Simulation summary

* Mg₃WO₆ (R3, No. 146): r²SCAN+rVV10 net moment 0.00 μB per atom
* RhN₂ (rhodium pernitride) (Pnnm, No. 58): DFT (r2SCAN) (remark: the magnetic order is undecided) net moment 0.09 μB per atom
* Mg₂Ir₅BeB₂ (P4/mbm, No. 127): DFT (r2SCAN) net moment 0.00 μB per atom
* NaSrHg₂ (Amm2, No. 38): DFT (r2SCAN) net moment 0.00 μB per atom
* WC-type HfS (P-6m2): DFT (r2SCAN) net moment 0.00 μB per atom
* LiMgCd (I4mm, No. 107): DFT (r2SCAN) net moment 0.00 μB per atom
* BaIrF (R3̄m, No. 166): r²SCAN+rVV10 (remark: the magnetic order is undecided) net moment 0.14 μB per atom
* KSbCl₄ (P2/c, No. 13): r²SCAN+rVV10 net moment 0.00 μB per atom
* RaB₂S₄ (C2/c, No. 15): r²SCAN+rVV10 net moment 0.00 μB per atom
* CsKTlAsS₃ (P1, No. 1): r²SCAN+rVV10 net moment 0.00 μB per atom
* RhAuZn₂ (P4/mmm, No. 123): DFT (r2SCAN) net moment 0.00 μB per atom
* CsCu3ZnTe3 (R3m): r²SCAN+rVV10 net moment 0.00 μB per atom
* GaGeS (R-3m): HSE06+D3 net moment 0.00 μB per atom
* KSnSiH (P3m1, No. 156): DFT (r2SCAN) net moment 0.00 μB per atom
* ZrAuIn (F4̄3m, No. 216): DFT (r2SCAN) net moment 0.00 μB per atom
* Be₂P₂S₆ (P1̄, No. 2): r²SCAN+rVV10 net moment 0.00 μB per atom
* NbNBr₂ (Imm2, No. 44): r²SCAN+D4 net moment 0.00 μB per atom
* Li₂CdAl (F4̄3m, No. 216): DFT (PBEsol) net moment 0.00 μB per atom
* MgHfN₂ (I4₁/amd, No. 141): hybrid DFT (HSE06) net moment 0.00 μB per atom
* TlHfS₂ (P6₃/mmc, No. 194): DFT (r2SCAN) (remark: the magnetic order is undecided) net moment 0.10 μB per atom
* Au₃TlGe (P4mm, No. 99): DFT (r2SCAN) net moment 0.00 μB per atom
* PbPdTe (P2₁3, No. 198): r²SCAN+rVV10 net moment 0.00 μB per atom
* LiTe2 (Pa-3): DFT (PBE) net moment 0.00 μB per atom
* K2TiS2F2 (C2/m): r²SCAN+rVV10 net moment 0.00 μB per atom